Within DFT-LDA, a CMoS(010) slab in Cmc21 (10.1 Å slab) is found to have an electron work function of 4.9 eV.
Within DFT (PBEsol), an Au4Pt5(100) slab in I4/mmm (8.5 Å slab) is found to have an electron work function of 5.3 eV.
Within DFT (PBEsol), a La2Zn2Zr3(11-20) slab in R3m (5.1 Å slab) is found to have an electron work function of 3.2 eV.
Within PBEsol+D3(BJ), a Ge3Pu(111) slab in Pm-3m (9.7 Å slab) (remark: not the ground state) is found to have an electron work function of 3.9 eV.
Within HSE06 hybrid DFT, a RhSb2Ti5(101) slab in I4/mcm (4.6 Å slab) is found to have an electron work function of 4.3 eV.
an AgAuS2(010) slab in C2/m (3.6 Å slab) was studied in DFT-LDA, where its electron work function equals 5.9 eV.
Within WC, a Sc8Y(110) slab in I4/mmm (13.8 Å slab) is found to have an electron work function of 2.2 eV.
a Co2NbTa(010) slab in P21/m (3.9 Å slab) was studied in r2SCAN meta-GGA, where its electron work function equals 4.5 eV.
an AuCaInMg(110) slab in C2/m (12.4 Å slab) was studied in HSE12s+SOC, where its electron work function equals 3.9 eV.
Within TM, a (10-11) thin film of In4PdPt2 (slab thickness of about 7 Å, indexed in the ordered cell, In atoms nearest the surface replaced with Mg) is found to have an electron work function of 3.7 eV.
a MoNi2Si2(100) slab in P4/mbm (16.8 Å slab) was studied in rVV10, where its electron work function equals 5.3 eV.
an InMoO4(010) slab in Cmmm (13.6 Å slab) was studied in HISS (remark: doubtful: the run may have ended in a false, metastable or unconverged electronic or spin state), where its electron work function equals 5.6 eV.
Within HSE06 hybrid DFT, a delta-Bi2Pt(110) slab (8.6 Å slab) is found to have an electron work function of 4.3 eV.
Within DFT-LDA, a Ge3Pd2Sc2(110) slab in Cmcm (7.8 Å slab) is found to have an electron work function of 3.8 eV.
a Ca2LaMg3(101) slab in P4/mmm (11.1 Å slab) was studied in HSE12s, where its electron work function equals 3.0 eV.
Within DFT (PBEsol), a Cu2NiPd(10-10) slab in R-3m (4.5 Å slab) is found to have an electron work function of 4.9 eV.
Within r2SCAN meta-GGA, a CaNiRuSi2(100) slab in I-4m2 (7.9 Å slab) is found to have an electron work function of 4.2 eV.
Within r2SCAN meta-GGA, a (110) thin film of AlSbTi4 (slab thickness of about 10 Å, indexed in the ordered cell, Ti atoms nearest the surface replaced with Ta) is found to have an electron work function of 3.6 eV.
Within HSE06 hybrid DFT, a SnTiZr(100) slab in I4/mmm (7.9 Å slab) (remark: doubtful) is found to have an electron work function of 4.1 eV.
Within r2SCAN meta-GGA, a NiSi3Sr(100) slab in I4mm (6.2 Å slab) is found to have an electron work function of 3.8 eV.
Within DFT-LDA, an Ag3Al3Cu2(11-20) slab in P3m1 (5.7 Å slab) is found to have an electron work function of 4.3 eV.
Within SG4, a P dopant on a C site in a sheet of CNb2Se2 (substituted fraction x = 1/9) is found to have an electron work function of 4.9 eV.
Within DFT (PBEsol), a CaNiP2Pd(100) slab in I-4m2 (4.0 Å slab) is found to have an electron work function of 3.8 eV.
The (11-20) surface of MnNiF6 in R-3 (7.4 Å film) was studied in r²SCAN+rVV10, where its electron work function equals 8.3 eV.